We ran r2SCAN on Hf₂Co₂Al [Immm] and found that its average atomic basin volume of hafnium from Bader analysis is 14.6 Å³, its average atomic basin volume of cobalt from Bader analysis is 19.6 Å³ and its average atomic basin volume of aluminum from Bader analysis is 9.1 Å³.

We ran r2SCAN on Y6Ag5Zn [Cmmm] and found that its average atomic basin volume of yttrium from Bader analysis is 17.3 Å³, its average atomic basin volume of silver from Bader analysis is 30.5 Å³ and its average atomic basin volume of zinc from Bader analysis is 27.7 Å³.

We ran r2SCAN on PrIr₃B₂ [P6/mmm] and found that its average atomic basin volume of praseodymium from Bader analysis is 16.9 Å³, its average atomic basin volume of iridium from Bader analysis is 17.2 Å³ and its average atomic basin volume of boron from Bader analysis is 7.1 Å³.

When Zr4NiPd [Cmmm] is calculated with r2SCAN, the average atomic basin volume of zirconium from Bader analysis is 17.6 Å³, the average atomic basin volume of nickel from Bader analysis is 19.8 Å³ and the average atomic basin volume of palladium from Bader analysis is 23.2 Å³.

When PtAu₂Zn₂ [Cmmm] is calculated with r2SCAN, the average atomic basin volume of platinum from Bader analysis is 18.4 Å³, the average atomic basin volume of gold from Bader analysis is 19.8 Å³ and the average atomic basin volume of zinc from Bader analysis is 10.6 Å³.

We ran r2SCAN on ScNbAs₂ [R3m] and found that its average atomic basin volume of scandium from Bader analysis is 10.8 Å³, its average atomic basin volume of niobium from Bader analysis is 15.5 Å³ and its average atomic basin volume of arsenic from Bader analysis is 24.9 Å³.

We ran r2SCAN on TaV₂Ga [P4/mmm] and found that its average atomic basin volume of tantalum from Bader analysis is 18.6 Å³, its average atomic basin volume of vanadium from Bader analysis is 12.3 Å³ and its average atomic basin volume of gallium from Bader analysis is 17.4 Å³.

We ran r2SCAN on TiV₂W₂ [P2₁/m] and found that its average atomic basin volume of titanium from Bader analysis is 10.2 Å³, its average atomic basin volume of vanadium from Bader analysis is 12.2 Å³ and its average atomic basin volume of tungsten from Bader analysis is 20.1 Å³.